We ran r2SCAN+rVV10 on a C atom (in a molecule with no bond to the surface; bonded to 3 H and C; C-C 1.52 Å) of intact adsorbed (2,4-dimethylpentadienyl)(ethylcyclopentadienyl)ruthenium on amorphous SiO2 with 4.1 OH groups/nm² (at a coverage of 0.69/nm²) (remark: one small patch, and a learned potential made the glass; the surface is metastable, as it has a lower form) and found that its bond length C-H is 1.09 Å and its height above the adsorbate-free surface's top heavy atom is 0.3 Å.